At the the study of adsorption in HSE06+D4 (starting from r2SCAN's structures) level, a (001)-oriented surface of Ca-Ag-In compound Ca4Ag3In (#25) shows an adsorption energy of S by HSE06+D4 of -2.739 eV.